First-principles data

transition-state theory on r²SCAN+rVV10 run on α-cristobalite SiO2(101) terminated by 4.9 non-geminal single silanol groups per nm², reaction O-WF5* + AlMe3 → O-WMeF4* + AlMe2F (ligand swap with a co-reactant; following O-H* + WF6 → O-WF5* + HF; the grafted W is bonded to one O of the surface), 1.63 nm² slab cell (remark: not checked against measurements; a higher saddle may lie on the way; a lower path may exist) finished: log10 of the number of barrier crossings per second per free site from the gas at 1 Torr, 200 °C = 0.8, log10 of the number of barrier crossings per second per free site from the gas at 1 Torr, 300 °C = 0.4, log10 of the number of barrier crossings per second per free site from the gas at 1 Torr, 400 °C = 0.2, lg(k/s⁻¹), adsorbed state → TS, at 100 °C = 0.9, lg(k/s⁻¹), adsorbed state → TS, at 200 °C = 3.2, lg(k/s⁻¹), adsorbed state → TS, at 300 °C = 4.6